Calculated properties

cadmium tin telluride CdSnTe2 (space group P2/m, No. 10), Cd_Te^× defect (site 2 of 4), 24-atom cell | GGA-PBE | mean radial shift ⟨Δr⟩ of the defect's first neighbours (negative if inward): 0.016 Å | max. displacement of host atoms: 0.149 Å
Cd3Zn2S3Se2 (space group R3m, No. 160), (11-20) slab, 8.1 Å film | GGA-PBEsol | EA: 4.18 eV